LAK on r2SCAN geometries predicts that an O atom (neighbours Ga at 1.86 Å (which has 4 O), Ga at 1.96 Å (5 O), Zn at 2.09 Å (4 O), In at 2.61 Å (5 O); 3.42 Å from the defect) at an O vacancy holding two H (charge +1; as H2; the missing O was bonded to 2 In and 1 Ga; nearest metals In at 2.1 Å, Ga at 2.3 Å, In at 3.0 Å, Ga at 3.7 Å and Ga at 3.8 Å) in amorphous InGaZnO4 (remark: a learned potential made the glass; it may ionize in a larger cell; this form is never the stable one in HSE06) has a s-orbital spin population in the atom's PAW sphere of 0.008 electrons and a p contribution to the atom's net spin in its projector augmented-wave (PAW) sphere of 0.034 electrons.
HSE06 on r2SCAN geometries gives an In atom (neighbours O at 2.13, 2.19, 2.20 and 2.37 Å; nearest metal Ga at 3.13 Å; 2.01 Å from the defect) with the most spin in its sphere at an O vacancy (charge +1; the missing O was bonded to 2 In and 1 Ga; nearest metals In at 2.0 Å, Ga at 3.1 Å, In at 3.1 Å, Ga at 3.2 Å and Ga at 3.2 Å) in amorphous In-Ga-O with In:Ga = 1:1 (remark: a learned potential made the glass; this form is never the stable one in HSE06) a s-orbital spin population in the atom's PAW sphere of 0.279 electrons, a p contribution to the atom's net spin in its projector augmented-wave (PAW) sphere of 0.096 electrons and a d spin density integrated over the atom's PAW sphere of 0.000 electrons.
HSE06 on r2SCAN geometries gives a Ga atom (neighbours O at 1.84, 1.89, 1.95, 2.01 and 2.02 Å; nearest metal Ga at 2.81 Å; 4.15 Å from the defect) at an O vacancy (charge +1; the missing O was bonded to 2 Ga and 2 Zn; nearest metals Ga at 1.8 Å, Zn at 2.0 Å, Zn at 2.2 Å, Ga at 2.3 Å and Ga at 3.2 Å) in amorphous Ga-Zn oxide (Ga:Zn = 5:1) (remark: a learned potential made the glass; this form is never the stable one in HSE06) a s-orbital spin population in the atom's PAW sphere of 0.005 electrons, a p contribution to the atom's net spin in its projector augmented-wave (PAW) sphere of 0.005 electrons and a d spin density integrated over the atom's PAW sphere of 0.001 electrons.